First-principles data

Ca2Zn3Ge (calcium zinc germanide) [P6/mmm, #191] was studied in r2SCAN, where its magnetization M equals 0.00 μ_B/atom.
RbMn3CrO8 (rubidium manganese chromium oxide) [R3m, #160] was studied in r2SCAN+rVV10, where its K_0 equals 60 GPa.
Within r2SCAN, KMnCrSe2 (potassium manganese chromium selenide) [Cccm, #66] is found to have a formation energy per atom of -0.98 eV/atom.
Within GW (G0W0@r2SCAN), Br1 N1 Si1 [Pca2_1, #29] (start: r²SCAN) is found to have a computed E_gap of 7.16 eV.